Calculated properties

When aqueous [Ru(CH3N5)(OH)2(H2O)3]⁺ (octahedral, doublet, ligand bound by 1 ring N, protonated at ring N; ligand, in any protonation state: 5-aminotetrazolate) is calculated with ωB97M-V/SMD//B3LYP-D4 with no outer waters, the Ru–N(ring) WBI is 0.45, the minimum ruthenium–hydroxide Wiberg bond index is 0.64, the greatest Wiberg bond index from Ru to a hydroxido ligand is 0.70, the lowest Ru–OH2 Wiberg bond index is 0.25 and the maximum Ru–OH₂ Wiberg bond index is 0.26.
We ran ωB97M-V/SMD//B3LYP-D4 with no outer waters on aqueous [Ru(C3H4N2)(OH)(H2O)4]⁺ (octahedral, singlet, ligand bound by 1 ring N, protonated at ring N; ligand, in any protonation state: pyrazole) and found that its Ru–N(ring) WBI is 0.47, its bond order between ruthenium and coordinated OH⁻ from Wiberg analysis is 0.44, its lowest Ru–OH2 Wiberg bond index is 0.23 and its maximum Ru–OH₂ Wiberg bond index is 0.28.
When the aqueous [Ru(C6H5N3)(H2O)5]³⁺ ion (octahedral, doublet, ligand bound by 1 ring N, protonated at ring N; ligand, in any protonation state: benzotriazole) is calculated with ωB97M-V/SMD//B3LYP-D4 with no outer waters, the Ru–N(ring) WBI is 0.52, the lowest Ru–OH2 Wiberg bond index is 0.33 and the maximum Ru–OH₂ Wiberg bond index is 0.40.